Calculated properties

reaction ZrCl4(g) + Si2Cl6(g) + 5 H2(g) → ZrSi2(s) + 10 HCl(g); rev-vdW-DF2 (remark: this method missed its lab check, putting depositions too far uphill); reaction energy without zero-point or thermal corrections: 7.81 eV; thermodynamic driving force as ΔG of reaction at 200 °C, each gas at 1 bar: 5.72 eV; thermodynamic driving force as ΔG of reaction at 300 °C, each gas at 1 bar: 5.29 eV; thermodynamic driving force as ΔG of reaction at 400 °C, each gas at 1 bar: 4.87 eV
gas-phase ion-pair formation e⁻ + Cu(MeCp)2 → Cu(MeCp)⁺ + MeCp⁻ + e⁻; r²SCAN-D4//ωB97X-D3(BJ) (remark: not checked against measurements); thermochemical threshold at 0 K: 8.11 eV
gaseous CFI, name: fluoroiodomethylene; binary-encounter-Bethe (BEB) theory on G0W0 levels//ωB97X-D3(BJ) (remark: not checked against measurements); E(σ$_{max}$) for electron-impact ionization: 69 eV
HfF$_4$ (100) with one HfF$_4$ unit added, reaction Hf* + 4 F* + 2 CO(g) → HfF4(CO)2(g) at the added Hf atom (originally bonded to 6 F), 1.52 nm² cell; HSE06-D3(BJ)//r²SCAN+rVV10 (remark: not checked against measurements); overall energy of reaction per atom etched: 1.14 eV
a-ZrO$_2$ on a-Al$_2$O$_3$, O atom (bonded to 3 Zr at 2.04 to 2.21 Å; 2.0 Å from the defect's centre; 1.0 Å into the amorphous ZrO2 from the interface) at an O vacancy (charge +1; spin moment 1 μB; 1.8 Å into the amorphous ZrO2 from the interface) in a stack; HSE06 ΔSCF (remark: atoms' shifts narrowly missed their lab check; one small model of the interface; the mean of any spin-split line); E$_B$(O 1s, with defect) − E$_B$(O 1s, same atom without defect): 0.53 eV
clean, distorted cubic TaN(100) surface, F atom (bonded to Ta of the surface) of reacted CF3 (split into CF2 (on Ta) and F (on Ta)), coverage 0.65 per nm²; r²SCAN+rVV10 (remark: the thin slab distorts; the surface is metastable, as it has a lower form; other products may be lower); bond length between adsorbate F and surface Ta: 1.91 Å; vertical distance above the highest heavy atom of the adsorbate-free surface: 1.4 Å
product complex for the gas-phase protonolysis reaction SiH$_3$N(CH$_3$)$_2$ + CH$_3$C(O)OH → SiH$_3$OC(CH$_3$)(O) + HN(CH$_3$)$_2$, singlet; r²SCAN-D4//ωB97X-D3(BJ) (remark: not checked against measurements); ΔH_298 with respect to the isolated reactants: -72.6 kJ mol⁻¹
polar orthorhombic (Pca21) ZrO$_2$ with Mg on 6.25% of the cation sites and Ta on 12.5% of the cation sites, stress-free, one quasi-random Zr26Ta4Mg2O64 cell; DFT (LDA); average low-frequency dielectric constant at constant strain: 25.3; clamped static relative permittivity along a (long axis): 21.7; ε$_b$ at fixed strain (static): 27.7; low-frequency dielectric constant along [001], the polar axis, at constant strain: 26.4